{"compound": "Fe", "space_group": "Im-3m", "system": "in tension along [110], other stresses relaxed", "method": "PBEsol", "remark": "past the first instability in PBEsol", "volume change (at 15% tensile strain) [%]": 9.2, "volume change (at 17.5% tensile strain) [%]": 11.1, "volume change (at 20% tensile strain) [%]": 13.2, "volume change (at 22.5% tensile strain) [%]": 15.0, "volume change (at 25% tensile strain) [%]": 16.8, "volume change (at 27.5% tensile strain) [%]": 18.9}
{"compound": "rhombohedral ZnInGaO4", "space_group": "R3m", "system": "W_In, ordered model, q = +2, S = 1/2, without phonon-carrier scattering, n_def = 1×10²⁰ cm⁻³", "method": "HSE06 (partly with r2SCAN force constants) + T-matrix and Boltzmann transport", "remark": "the same calculation in r2SCAN missed its lab check on dopants that give free carriers; the defect's scattering is probably a little low; leaves out scattering by the defect's spin or reorientation; the change in the bonds probably reaches beyond the atoms calculated; the real, disordered material conducts heat much less well", "mean phonon-defect scattering rate from the force-constant change alone (0.5 THz) [ns⁻¹]": 0.025, "mean phonon-defect scattering rate from the force-constant change alone (1 THz) [ns⁻¹]": 0.40, "mean phonon-defect scattering rate from the force-constant change alone (1.5 THz) [ns⁻¹]": 2.7, "mean phonon-defect scattering rate from the force-constant change alone (2 THz) [ns⁻¹]": 21, "mean phonon-defect scattering rate from the force-constant change alone (3 THz) [ns⁻¹]": 60, "mean phonon-defect scattering rate from the force-constant change alone (4 THz) [ns⁻¹]": 95}
{"compound": "Ce-doped polar orthorhombic HfO2 (Pca2₁) with Ce on 6.25% of cation sites", "system": "(001) film, +3% biaxial strain, Hf30Ce2O64 SQS cell, homogeneous polarization switching with polar and spacer layers interchanged", "method": "PBEsol", "remark": "not checked against measurements", "switching barrier [meV per formula unit]": 5.7, "energy of the reversed state relative to the start, with the dopants left in place [meV per formula unit]": 0.0, "spontaneous polarization (half the charge switched along c) [μC/cm²]": 39.7}
{"compound": "sapphire (Al2O3)", "system": "Ca_Al–H_i pair, charge +2, spin 1, about C1 symmetry, nucleus: Ca with 6 O at 2.08 to 2.42 Å, part of the defect, 4.11 Å from the atom with the most spin", "method": "HSE06", "quadrupole coupling eQVzz/h of ⁴³Ca [MHz]": 4.94, "field-gradient asymmetry η": 0.74, "net spin on the atom (in its Voronoi cell) [electrons]": 0.028, "net s spin on the atom (in its PAW sphere) [electrons]": 0.008, "net p spin on the atom (in its PAW sphere) [electrons]": 0.010, "net d spin on the atom (in its PAW sphere) [electrons]": 0.016}
{"compound": "orthorhombic TiSi2", "space_group": "Cmcm", "system": "vacancy-mediated migration of potassium, replacing silicon, paired with a silicon vacancy, with a < c < b", "method": "RPBE on r2SCAN geometries", "remark": "the same calculation in r2SCAN missed its lab check", "activation energy of diffusion at a fixed vacancy concentration [eV]": 0.34}
{"compound": "w-AlN", "system": "Ni_Al, charge 0, spin 3/2, about C3v symmetry, nucleus: Ni with 4 N at 1.93 to 1.95 Å, part of the defect and with the most spin", "method": "HSE06", "remark": "transition-metal guests' couplings missed their lab check; much of the isotropic part may be the PAW potential's error; the orbital term is left out, and may be large", "isotropic ⁶¹Ni hyperfine coupling a [MHz]": 59.4}
{"compound": "a-InGaZnO (In:Ga:Zn = 2:3:1)", "system": "O atom (neighbours Ga at 1.96 Å (which has 5 O), Zn at 2.06 Å (5 O), In at 2.11 Å (5 O), In at 2.32 Å (5 O); 2.42 Å from the defect) at an O vacancy (charge +2; the missing O was bonded to 2 In, 1 Ga and 1 Zn; nearest metals In at 2.1 Å, Ga at 2.2 Å, In at 2.3 Å, Zn at 2.6 Å and In at 3.2 Å), 1 eV broadening applied, energy calibrant: measured ZnO peak", "method": "r2SCAN with a full core hole", "remark": "not checked against measurements; a learned potential made the glass", "peak cross-section of the O K-edge absorption (1st of 2 peaks) [Mb]": 1.08, "peak cross-section of the O K-edge absorption (2nd of 2 peaks) [Mb]": 0.74}
{"compound": "perovskite BaZrO3 with 2 substitutional Y_Zr and 1 V_O in 8 formula units", "system": "energetically lowest arrangement found, zero-stress geometry, Pmm2, pseudocubic a ≤ b ≤ c (a shortest, c longest)", "method": "PBEsol on r2SCAN+rVV10 geometries", "remark": "this method missed its lab check", "optical permittivity along a": 4.79, "optical permittivity along b": 4.71, "optical permittivity along c": 4.77}
{"compound": "R3m InGaZnO4 with 11.1% of the Ga atoms replaced by Re (1.4×10²¹ cm⁻³)", "system": "crystal with separate Ga and Zn layers, neutral dopants in a periodic supercell, undoped r2SCAN lattice parameters, Cs site symmetry, without SOC", "method": "r²SCAN", "remark": "not checked against measurements; another form is close in energy, and other methods may prefer it", "shift of the valence band edge on doping (aligned at the host's cores) [eV]": -0.033, "spectral weight kept by the valence band edge [%]": 91, "share of the valence band edge on Re [%]": 0.9, "spin splitting of the valence band edge (minority minus majority) [eV]": 0.036}
{"compound": "a-InGaZnO (In:Ga:Zn = 3:2:1)", "system": "Zn atom (bonded to 4 O at 1.93 to 1.98 Å), sample 6, generated by quenching, no defect introduced", "method": "HSE06 on r2SCAN geometries", "remark": "such values missed their lab check; a learned potential made the glass", "quadrupole coupling C_Q of ⁶⁷Zn [MHz]": -14.0}
{"compound": "short-circuited MoN(0001)/Hf0.5Zr0.5O2(001)/MoN(0001) capacitor with a polar Pca2_1 film and Mo-terminated electrodes", "system": "8-cation-layer film, cation-ordered, MoN electrodes (NiAs structure) strained to the film's lattice, monodomain, sharp interfaces, polarization referenced to the cubic fluorite phase", "method": "r2SCAN+rVV10", "remark": "this method missed its lab check; the electrode is strained by up to 8.1%; includes any change in the interface's bonding", "change in the electron barrier on polarization switching (pointing away from the electrode minus toward it) [eV]": -0.96, "effective screening length [Å]": -0.064}
{"compound": "aqueous cleavage of the Ge-F bond of Ge(OH)3-F by F⁻", "system": "3 extra explicit H2O, [etchant] = 1 M, associative pathway", "method": "LC-ωPBE-D3(BJ)/SMD//B3LYP-D4", "remark": "this method missed its lab check; the change with temperature is unreliable", "log10 of the Eyring rate per bond in s⁻¹ (80 °C, 1 mol/L of etchant)": 6.9}